ωB97M-V/SMD//B3LYP-D4 run on aqueous oxidation of the Si-H bond of Si(SiH3)(CH3)(OH)-H (a cluster model of silicon with carbon) by H2O2, 3 additional explicit water molecules, 1 M etchant, stepwise oxidation (remark: this method missed its lab check) finished: electronic energy of the pre-reaction complex with respect to the separated reactants = -30.0 kJ mol⁻¹, ΔE_elec of TS1 (Si–O formation, 2 H transfers) vs. separated reactants = 39.3 kJ mol⁻¹, electronic energy of INT (adduct) relative to infinitely separated reactants = 36.8 kJ mol⁻¹, electronic energy of the second transition state relative to the separated reactants (H-O forms, Si-H breaks, O-O breaks and H transfer) = 67.1 kJ/mol, ΔE_el(separated reactants → product complex) = -488.5 kJ mol⁻¹
DD-RSH-CAM run on zinc blende indium phosphide, Mo substituting for In (remark: less sure for a partly filled d or f shell) finished: trap level E_t − E_v (+/0) = 1.01 eV, trap depth E_c − E_t (+/0) = 0.44 eV
transition-state theory on r²SCAN+rVV10 run on bare Mo(110) slab, reaction GaMe3 → GaMe2* + Me* (GaMe3 = trimethylgallium) at a full inhibitor layer of aniline (bound by aniline → C6H6N* + ½ H2; 2.6 per nm²), 1.54 nm² supercell, gas pressure 10 Pa (remark: not checked against measurements; an unconfirmed saddle; the inhibitors move aside, over an unknown barrier; with estimated vibrations) finished: log10 A (s⁻¹), reaction from the adsorbed state, 250 °C = 10.9, decadic logarithm of the rate coefficient in s⁻¹ for reaction out of the adsorbed state at 250 °C = -9.3
r2SCAN run on c-indium oxide, Br substituting for O, charge state +3 finished: Bader charge of one O atom 3.2 Å from the defect center = -1.26 e, average partial charge from Bader analysis of 3 oxygen atoms 3.3 Å away from the defect center = -1.26 e, Bader charge of one In atom 3.3 Å from the defect center (lower value of the 2 types at that distance) = 1.87 e, Bader charge on a single In atom at 3.3 Å from the defect centre, the higher of 2 distinct values there = 1.94 e, Bader charge of one In atom 3.4 Å from the defect center = 1.93 e, Bader charge of one In atom 3.6 Å from the defect center = 1.93 e
PBEsol run on Al8Mo3 as a non-crystalline solid, quenched from the melt (remark: a learned potential made the glass) finished: Mo-to-closest-Mo separation (typ.) = 2.74 angstrom, characteristic distance from Mo to its nearest Al neighbour = 2.59 angstrom, Al-to-closest-Al separation (typ.) = 2.62 angstrom
r2SCAN run on amorphous In-Zn oxide (In:Zn = 1:3), 12 non-hydroxyl O atoms (those within 4 Å of the defect) at interstitial H (charge -1; as a hydroxyl; nearest metals Zn at 2.3 Å, Zn at 2.4 Å, Zn at 2.5 Å, Zn at 2.7 Å and Zn at 2.9 Å) (remark: not checked against measurements; a learned potential made the glass; it may ionize in a larger cell; metals trap two of the electrons, and in HSE06 such forms are almost never as stable as charge +1; includes a lasting rearrangement of the glass; without the cell's charged background, about 0.2 eV higher per unit of positive charge) finished: mean initial-state ΔE_B(O 1s) relative to the same atoms with no defect = 0.06 eV
r²SCAN+rVV10 run on clean Ge(001)-(2×1), reaction Ge2H6(g) → Ge2H5* + H* (dissociative adsorption) at the two atoms of one dimer (bare Ge and bare Ge), surface cell area 2.56 nm² finished: Ge–Ge distance for the bond formed in the reaction, in the product = 2.43 angstrom, H–Ge distance for the bond formed in the reaction, in the product = 1.54 angstrom
detailed balance with unit sticking on rev-vdW-DF2 run on MoOBr2 on Mo/N-terminated β-Mo2N(001) (remark: this method missed its lab check on binding energies; some starts fell apart, so it may be short-lived) finished: log10 k_des(200 °C) in s⁻¹ = -32.1, log10 k_des(300 °C) in s⁻¹ = -23.2, log10 k_des(400 °C) in s⁻¹ = -17.0